{"compound": "metacinnabar (mercury sulfide)", "method": "WC", "remark": "doubtful: it includes the strain energy of another functional's geometry", "formation enthalpy [eV per atom]": -0.29, "experiment": "formation enthalpy -53.9 kJ/mol (β (metacinnabar, zincblende), 298 K)"}
{"compound": "Cs3La2LuS6", "space_group": "C2/m", "method": "PBE+D3(BJ)", "remark": "doubtful: it includes the strain energy of another functional's geometry", "formation enthalpy [eV per atom]": -2.00}
{"compound": "MgZn4O5", "space_group": "Imm2", "method": "r²SCAN+D3(BJ)-ATM", "formation enthalpy [eV per atom]": -1.88}
{"compound": "NbWTe4", "space_group": "Cm", "method": "LDA", "remark": "doubtful: it includes the strain energy of another functional's geometry", "formation enthalpy [eV per atom]": -0.27}
{"compound": "Si3Ge5", "space_group": "P-43m", "method": "PBE", "formation enthalpy [eV per atom]": 0.03}
{"compound": "Co3NiSi8", "space_group": "Pm-3m", "method": "PBE", "formation enthalpy [eV per atom]": -0.46}
{"compound": "GeSi2N4", "space_group": "P21/m", "method": "PBEsol", "remark": "doubtful", "formation enthalpy [eV per atom]": -0.90}
{"compound": "Bi2FeRuO6", "space_group": "R3", "method": "PBEsol", "remark": "doubtful: it includes the strain energy of another functional's geometry", "formation enthalpy [eV per atom]": -1.09}
{"compound": "BeTiNi2", "space_group": "P4/mmm", "method": "TPSS", "remark": "doubtful: it includes the strain energy of another functional's geometry", "formation enthalpy [eV per atom]": -0.39}
{"compound": "LuYO3", "space_group": "Cm", "method": "PBEsol", "formation enthalpy [eV per atom]": -3.57}
{"compound": "Ga5N4As", "space_group": "Cm", "method": "PBE+D3(BJ)", "remark": "doubtful: it includes the strain energy of another functional's geometry", "formation enthalpy [eV per atom]": -0.33}
{"compound": "SnSiO4", "space_group": "I41/amd", "method": "PBE", "remark": "doubtful: it includes the strain energy of another functional's geometry", "formation enthalpy [eV per atom]": -2.03}
{"compound": "galena (lead sulfide)", "space_group": "Fm-3m", "method": "PET-OMat-S (machine-learned potential)", "formation enthalpy [eV per atom]": -0.55, "experiment": "formation enthalpy -100.4 kJ/mol (298 K)"}
{"compound": "ZrSn3Se8", "space_group": "P-3m1", "method": "PBE+D3(BJ)", "formation enthalpy [eV per atom]": -0.57}
{"compound": "WVS4", "space_group": "Pmmn", "system": "sheet, 1 layer", "method": "MACE-MPA-0 (machine-learned potential)", "remark": "doubtful: it includes the strain energy of another functional's geometry", "formation enthalpy [eV per atom]": -0.85}
{"compound": "RuCoSi4", "space_group": "C2/m", "method": "r2SCAN", "remark": "doubtful: it includes the strain energy of another functional's geometry", "formation enthalpy [eV per atom]": -0.40}
{"compound": "BiSbSe2Te", "space_group": "R3m", "method": "r²SCAN+D3(BJ)", "formation enthalpy [eV per atom]": -0.27}
{"compound": "Mg3SiGe2N6", "space_group": "P31m", "method": "PBE", "formation enthalpy [eV per atom]": -0.65}
{"compound": "CaSbAsO6", "space_group": "P312", "method": "PBEsol", "formation enthalpy [eV per atom]": -1.89}
{"compound": "LaYTa2O8", "space_group": "C2", "method": "r²SCAN+rVV10", "remark": "doubtful: it includes the strain energy of another functional's geometry", "formation enthalpy [eV per atom]": -3.61}
{"compound": "YIn2N3", "space_group": "Cmcm", "method": "r2SCAN", "formation enthalpy [eV per atom]": -0.62}
{"compound": "IrNi2Au", "space_group": "Pmmm", "method": "PET-OMat-S (machine-learned potential)", "formation enthalpy [eV per atom]": 0.10}
{"compound": "In2GaAsP2", "space_group": "Cc", "method": "LDA", "remark": "doubtful: it includes the strain energy of another functional's geometry", "formation enthalpy [eV per atom]": -0.25}
{"compound": "ZrTaSnS6", "space_group": "Cm", "system": "atomically thin sheet, 1L nanosheet", "method": "PBE+D3(BJ)", "formation enthalpy [eV per atom]": -0.97}